Within TASK on r2SCAN geometries, GaAlAs₂ in the P-4m2 structure with 6.25% substitution of Al by Si (6.8×10²⁰ cm⁻³) (ordered alloy supercell, periodic charge-neutral doping, pristine r2SCAN lattice constants, SOC not included) (remark: the same calculation in HSE06 missed its lab check) is found to have an optical effective mass for the same electron doping modeled by a rigid Fermi-level shift in the undoped host of 0.337 m_e and an unscreened plasma energy of the undoped host in the rigid-band approximation at the same electron concentration of 1.67 eV.
Within r2SCAN ΔSCF on r2SCAN+rVV10 geometries, a surface O atom (bonded to Ga and In, and to Zn of the adsorbate; 0.4 Å below the adsorbate-free surface's top heavy atom; one of 2 alike) beside the adsorbed product of the step O-H* + O-ZnEt* → (O)2Zn* + C2H6 (earlier: ZnEt2 binds at O-H and loses Et as C2H6) on amorphous InGaZnO4 with 6.9 OH per nm² (coverage 0.86 per nm²) (remark: its lab check passed, but had no case like this; one small patch, and a learned potential made the glass; the surface is metastable, as it has a lower form; the product may have lower forms) is found to have an O 1s binding energy (referenced to the vacuum level of the adsorbate-free surface, calibrated to one measured line) of 534.96 eV, a ΔEB(O 1s) relative to the substrate line of 0.41 eV, an O 1s core-level shift excluding final-state screening, relative to the same line of the substrate of 0.15 eV and an O 1s final-state shift vs. the substrate line of 0.26 eV.
Al_Si at the C core of the 30° Shockley partial dislocation in silicon carbide (SiC) in No. 216 (Burgers vector 1/6⟨112⟩, line along ⟨110⟩, glide plane (111), core structure: glide set, with its core atoms paired along the line, one defect per 12.3 Å of line) was studied in DFT (r2SCAN), where its nearest-neighbor distance of Al at the dislocation core, charge state -1 equals 1.95 Å, its Löwdin charge on Al at the dislocation core in charge state -1 equals 0.81 e, its separation between the most favourable binding site and the centre of the dislocation core in charge state -1 equals 2.7 Å and its percentage excess in Voronoi volume, in the pristine core, at its preferred site in charge state -1 equals 6.4 %.
Within rev-vdW-DF2, an ordered monolayer of the phosphonic acid C18H39O3P (R-PO(OH)2 → RPO3H* + H*, R = octadecyl, H* on a surface anion) on bare tetragonal SrTiO3(001), SrO-ended (packing density 4.95 molecules/nm², 3 per supercell) (remark: this kind of calculation missed its lab check) is found to have an adlayer thickness from the outermost atom of the uncoated surface to that of the adsorbates, disregarding hydrogen of 23.2 Å.
The recoil ejection of AlF from the surface of initially bare Al(110), then modified (added F: 8.9 per nm²) (kick along the outward normal to the group AlF as a whole with ligands that it shared with its neighbours, which has 7 Al-Al and 1 F-Al bonds to the surface and whose Al lies 4.31 Å below the highest atom, 0.90 nm² cell at 0 K) was studied in DFT (r2SCAN), where its mean Al-Al anchoring bond length, pre-kick equals 2.79 Å, its F–Al bond length to the surface before the recoil equals 1.80 Å, its initial Al-F bond length within the group equals 1.84 Å, its net Bader (AIM) charge on the group in the pre-recoil state equals -0.51 e, its initial Bader charge of the Al recoil atom equals 0.41 e and its mean Bader charge on the bonded Al neighbors before the kick equals 0.40 e.
A Ga atom (bonded to 4 O at 1.82 to 1.96 Å) in amorphous InGaO_x (In/Ga = 1/2) (defect-free, melt-quenched sample 8) was studied in r2SCAN with semicore states (remark: such values missed their lab check; a learned potential made the glass), where its ⁷¹Ga quadrupole coupling constant (C_Q) equals 27.6 MHz.
A knocked-on silicon atom in disilicon dinitride oxide (Si₂N₂O) (sinoite structure with axes ordered c < b < a, struck atom with 3 N and 1 O neighbours, 200-atom supercell at 0 K, kicked along [0.15 0.22 -1], 48° from pointing at a bonded neighbour, on a path that misses the N atom 3.1 Å ahead by 0.8 Å) was studied in r2SCAN molecular dynamics, where its maximum kinetic energy of any atom other than the PKA at a recoil energy of 11.9 eV equals 2.0 eV, its maximum kinetic energy of any atom other than the PKA at a recoil energy of 14.3 eV equals 2.2 eV, its maximum kinetic energy of any atom other than the PKA at a recoil energy of 17.2 eV equals 2.4 eV, its maximum kinetic energy of any atom other than the PKA at a recoil energy of 20.6 eV equals 2.8 eV, its maximum kinetic energy of any atom other than the PKA at a recoil energy of 24.8 eV equals 3.0 eV and its maximum kinetic energy of any atom other than the PKA at a recoil energy of 29.7 eV equals 3.3 eV.
Si3Ge (P-4m2) with P on 1.04% of the Si sites (3.8×10²⁰ cm⁻³) (ordered alloy, periodic array of neutral dopants, site beside 4 Si, at the undoped r2SCAN lattice, site symmetry -42m, no spin-orbit coupling) was studied in LAK on r2SCAN geometries (remark: the same calculation in HSE06 missed its lab check; another form is close in energy, and other methods may prefer it; the sampled k-points may miss some valleys), where its Fermi level position with respect to the valence band edge (EF − Ev) equals 1.195 eV, its optical m* for n-type carriers equals 0.437 m_e and its intraband plasma frequency equals 1.09 eV.
volume diffusion of manganese in rhodium was studied in DFT (r2SCAN) (remark: this method missed its lab check), where its diffusion activation energy Q, including any defect formation equals 3.62 eV.
O_i defect in amorphous In-Ga-Zn oxide, cation ratio In:Ga:Zn = 4:2:3 was studied in DD-PBE0 (remark: a learned potential made the glass; not checked against measurements; it may sooner change its charge at some sites; a lower hop is often missed; the sites that gave a value needn't be typical), where its standard deviation over sites of the lowest single-hop barrier (charge -2, the spare oxide ion moves on) equals 0.32 eV.
A surface Zn atom (bonded to 3 O, and to I of the adsorbate; 1.2 Å below the adsorbate-free surface's top heavy atom; one of 2 alike) beside reacted SiH2I2 (split into SiH2 (on O) and 2 × I (on Zn)) on hydroxylated wz-ZnO(0001) (5.6 μ-OH nm⁻²) (surface coverage 0.92 nm⁻²) was studied in HSE06 ΔSCF on r2SCAN+rVV10 geometries (remark: its lab check passed, but had no case like this; the slab has an unscreened polarization field; the slab's own field lowers the top's lines by roughly 0.2 eV against the substrate's; its calibration, in a metal, may not carry over; other products may be lower), where its Zn 2p3/2 binding energy (referenced to the vacuum level of the adsorbate-free surface, calibrated to one measured line) equals 1024.41 eV.
The reaction Hf(NMe2)2* + F* + HNMe2(g) → Hf(NMe2)3* + HF(g) at a top Hf atom (originally bonded to 6 F) on HfOF₂ in amorphous form (periodic surface cell, 1.39 nm² in area) was studied in RPBE//r2SCAN+rVV10 (remark: not checked against measurements; one site of one small amorphous model), where its reaction energy of the ligand's uptake equals 2.35 eV.
Within r2SCAN on HSE06 geometries, Ge_Al–Vac_N in wurtzite aluminum nitride in No. 186 (charge +1, spin 1/2, about Cs symmetry, nucleus: N with 4 Al at 1.86 to 1.90 Å, 4.77 Å from the atom with the most spin, mean of 2 alike) (remark: in a test radical the isotropic part was over 25% off the all-electron value) is found to have a ¹⁴N isotropic hyperfine coupling constant of 15.1 MHz and a nitrogen-14 anisotropic hyperfine parameter (A∥ − a)/2 of 2.20 MHz.
An N atom (bonded to 3 Ga at 1.87 to 1.88 Å; 3.6 Å from the defect's centre; 0.8 Å into the GaN from the interface at the N face (000-1) of GaN) at a Si dangling bond (backed by three N) (charge 0; spin moment 1 μB; 1.0 Å into the amorphous Si3N4 from the interface at the N face (000-1) of GaN) in a stack of Si₃N₄/GaN (polar faces) was studied in PBEsol ΔSCF on HSE06 geometries (remark: atoms' shifts narrowly missed their lab check; one small model of the interface), where its ΔE_init(N 1s) relative to the mean binding energy inside defect-free GaN equals -0.83 eV and its core-hole screening term in the nitrogen 1s photoemission shift from the mean line inside the GaN before the defect is introduced equals 0.01 eV.
The Ba_In defect in cubic indium(III) oxide (In(S₆) site, q = -1, without phonon-carrier scattering, n_def = 1e20 cm⁻³) was studied in HSE06 (partly with r2SCAN force constants) + T-matrix and Boltzmann transport (remark: the same calculation in r2SCAN missed its lab check on dopants that give free carriers; the defect's scattering is probably a little low; rough, as an atom is too loosely held to be harmonic), where its LTC at room temperature with a 20 nm boundary MFP equals 3.41 W/mK, its LTC at room temperature with a 100 nm boundary MFP equals 5.29 W/mK and its LTC at room temperature with a 1000 nm boundary MFP equals 8.24 W/mK.
the In_Si–H complex near the Si(001)/Si₄O₅N₂ interface (Si side of interface 1, d = 3.4 Å) was studied in DFT (r2SCAN) (remark: one site in one model; not checked against measurements), where its ΔE_pass (molecular H₂ reference, EF at Si midgap, negative if exothermic) equals 0.16 eV.
The band of the antisymmetric La-O stretch of O bonded to Hf and three La (one mode per cell) at the reacting site after the step HfCl4 → HfCl3* + Cl* on bare hexagonal La₂O₃(0001) (computational cell 1.2 nm² in area) was studied in rev-vdW-DF2 (remark: such values missed their lab check in r2SCAN+rVV10; other bonds also changed, which the equation doesn't show; the product may have lower forms; less sure, as it couples to atoms that were held), where its harmonic vibrational frequency equals 389 cm^-1.
Within HSE06-D3(BJ)//r2SCAN+rVV10 with a ωB97M-V cluster correction, the etch step (*O)3SiF + HF(g) + MeOH(g) → (*O)2SiF2 + *OH + CH3OH(g) (HF breaking the Si-O back bond, with MeOH as the proton's relay) on amorphous SiO₂ with a surface OH density of 4.1 nm⁻² (fourfold-coordinated Si, initially 1.58 Å from F and 1.60/1.61/1.63 Å from its O neighbors, 1.63 Å bond dissociates, 1.45 nm² simulation cell) (remark: not checked against measurements; one patch of a glass that a learned potential made; one site of one small amorphous model; the reference surface relaxed to a lower form; the surface is metastable, as it has a lower form) is found to have an energy of co-adsorption of both molecules prior to reaction (exothermic negative) of -1.22 eV, a reaction energy from separated reactants to separated products of -1.29 eV, a reaction energy before product desorption (relative to isolated reactants) of -2.00 eV and a desorption energy of the gas-phase product of 0.71 eV.
The removal of one surface atom as GaCl3(g) on GaN(10-10) slab, initially bare, with Cl surface coverage of 12.2 atoms per square nanometre (periodic surface cell, 0.99 nm² in area) was studied in HSE06//r2SCAN+rVV10 (remark: not checked against measurements; a rebuilt layer, which a real surface needn't reach; an upper bound), where its lowest removal energy found among the sites, with any ligands supplied by the surface equals 0.77 eV.
Within rev-vdW-DF2, the band of the umbrella of CH3 bonded to O (mixed with the antisymmetric deformation of CH3 bonded to C; antisymmetric deformation of CH3 bonded to O; one mode per cell) at the reacting site after the step Si-H* + Hf(MeCp)2Me(OMe) → Si-Hf(MeCp)2(OMe)* + CH4 on Si(100)-(2×1), with one H on each dimer atom (1.2 nm² cell) (remark: the product may have lower forms) is found to have a harmonic vibrational frequency of 1419 cm^-1.
the reaction HfCpNCl* + H* → HfCpN* + HCl* on Hf/N-terminated HfN(100) was studied in harmonic transition-state theory on rev-vdW-DF2 (remark: this method missed its lab check on barriers; only an estimate, as no saddle converged; a reactant or product has no intact minimum), where its log10 of the site-normalized forward rate constant in s⁻¹ at unit coverages, 200 °C equals -25.1, its log10 of the site-normalized forward rate constant in s⁻¹ at unit coverages, 300 °C equals -18.5 and its log10 of the site-normalized forward rate constant in s⁻¹ at unit coverages, 400 °C equals -13.9.
the reaction MoO2(acac)2* → MoO(acac)2* + O* on Mo(110) precovered with 11.4 Si per nm² (1.75 nm² cell, acac: acetylacetonate) was studied in r2SCAN+rVV10//rev-vdW-DF2 (remark: the same calculation in rev-vdW-DF2 missed its lab check on clean surfaces' barriers; the surface itself rearranges; only an estimate, as no saddle converged; it binds differently on the clean surface), where its change in transition-state energy from the clean surface, with both energies relative to the gas equals 3.77 eV.
A Zn atom (neighbours O at 1.91, 1.93, 1.99 and 2.01 Å; nearest metal Zn at 2.95 Å; 3.49 Å from the defect) at an O vacancy (charge +2; the missing O was bonded to 2 In and 2 Zn; nearest metals Zn at 1.8 Å, In at 2.6 Å, Zn at 2.6 Å, In at 2.7 Å and In at 3.4 Å) in amorphous In-Ga-Zn oxide (In:Ga:Zn = 2:1:3) was studied in HSE06 ΔSCF on r2SCAN geometries (remark: not checked against measurements; a learned potential made the glass; includes a lasting rearrangement of the glass; without the cell's charged background, about 0.2 eV higher per unit of positive charge), where its Zn 2p core-level shift (CLS) from the mean Zn binding energy in the pristine film equals -0.50 eV.
An In atom (bonded to 5 O; to 6 O without the defect; 2.40 Å from the defect) at an O vacancy (charge +2; the missing O was bonded to 4 In; nearest metals In at 2.1 Å, In at 2.2 Å, In at 2.4 Å, In at 2.6 Å and In at 3.5 Å) in amorphous InGaO_x (In/Ga = 3/1) was studied in DFT (r2SCAN) (remark: such values missed their lab check, which had only other elements; a learned potential made the glass; the structure isn't a minimum in HSE06), where its indium-115 quadrupolar coupling C_Q equals -151 MHz and its asymmetry parameter of the nuclear quadrupole interaction equals 0.72.
Within ωB97M-V/C-PCM//B3LYP-D4, OH⁻ attack on SiH(GeH₃)(OH)–H (molecular model of SiGe) in water with rupture of the Si–H bond (3 added explicit waters, c(etchant) = 1 mol/L, along the associative path) (remark: this method missed its lab check) is found to have a free energy of activation ΔG_act (25 °C, max. rise from reactants or any prior minimum) of 52.0 kJ/mol and a base-10 logarithm of the per-bond Eyring rate in s⁻¹ at 25 °C and an etchant concentration of 1 mol L⁻¹ of 3.7.
Within r2SCAN on r2SCAN+rVV10 geometries, the reaction Si-O + HBr → Si-Br + H-O of one molecule with one Si-O bond in Si₃₀C₁₀O₅₅H₃₀ model of organosilicate glass (SiCOH) with a methyl-to-silicon ratio of 1:3 (single typical site: bond length 1.62 Å, Si under attack with 4 O neighbors, departing O with 2 Si neighbors and a bond angle of 137°) (remark: the same calculation in r2SCAN+rVV10 missed its lab check on reaction energies; the glass is a bond-switching model; the attacked bond doesn't fully break) is found to have a reaction energy ΔE referenced to the isolated molecule and the bare glass, negative if favorable of 1.50 eV.
Within DD-PBE0 on HSE06 geometries, Nb on Hf's site next to a vacancy of O in monoclinic HfO2 in P21/c (charge 0, spin 1/2, on the O site with 4 Hf at a mean 2.20 Å, about C1 symmetry) is found to have a summed spin population Σρ(Hf) of 0.02 electrons, a summed spin population Σρ(Nb) of 0.79 electrons and a summed spin population Σρ(O) of 0.19 electrons.
Within PBEsol on r2SCAN geometries, interstitial In in amorphous Ta₅₀C₂₅N₂₅ (initially placed in the largest voids and relaxed, averaged over sites) (remark: the same calculation in r2SCAN missed its lab check; a learned potential made the glass; some hops don't start from their lowest state; single hops understate the barrier to diffusion) is found to have an energy barrier of the most facile single hop of 2.41 eV and an E_sol at the TS of the minimum-barrier hop (vs. bulk In) of 4.40 eV.
Within DFT (r2SCAN), titanium impurity atoms dissolved in osmium (Os) in No. 194 (remark: this method missed its lab check on differences between solutes) is found to have an equilibrium activation enthalpy of vacancy-assisted diffusion, with its most stable site as the zero of energy of 6.38 eV.
An S atom (bonded to H and C, and to Al of the surface) of intact adsorbed EtSH on bare amorphous Al2O3 (coverage 0.90 per nm²) was studied in r2SCAN+rVV10 (remark: one small patch, and a learned potential made the glass; at best metastable, as a reacted form is lower), where its internuclear distance of the sulfur-hydrogen bond equals 1.35 Å, its internuclear distance of the sulfur-carbon bond equals 1.84 Å, its r(S_ads–Al_surf) equals 2.43 Å and its height above the topmost non-hydrogen atom of the adsorbate-free surface equals 2.0 Å.
the decomposition of SiH₂I₂* to SiH₂I* + I* on the Ni/Si termination of NiSi(111) in the presence of preadsorbed nickel (7.8 atoms/nm²) (slab area 1.16 × 10⁻¹⁴ cm² per cell) was studied in harmonic transition-state theory on optB88-vdW//rev-vdW-DF2 (remark: the same calculation in rev-vdW-DF2 missed its lab check on clean surfaces' barriers; the surface itself rearranges; an adsorbate has partly split; an adsorbed state may be short-lived; it may split as it lands; the path may rise further; only an estimate, as no saddle converged; further bonds break past the saddle), where its base-10 logarithm of the forward reaction rate constant in s⁻¹ at 200 °C equals 11.8, its base-10 logarithm of the forward reaction rate constant in s⁻¹ at 300 °C equals 11.8 and its base-10 logarithm of the forward reaction rate constant in s⁻¹ at 400 °C equals 11.9.
SnS2 in P-3m1 (1T polytype, in shear on (0001) along [1-100], other stresses relaxed) was studied in rev-vdW-DF2 (remark: not checked against measurements; the indices depend on the axes' setting, which may be turned 180° about c from the usual one), where its engineering shear strain γ at the ideal shear strength equals 8.8 %.